Ca₂MnCrO₆ in P1̄
functional: r²SCAN+U shifted to the HSE06 gap
long-wavelength index of refraction: 2.58
electronic dielectric constant: 6.65
n(589 nm): 3.23
double refraction at long wavelengths: 0.183
birefringence (λ = 589 nm): 0.702
direct absorption onset at α = 1 μm⁻¹: 2.06 eV

RhPtZnAl in F-43m
functional: r2SCAN meta-GGA
computed Eg^SOC: 0.00 eV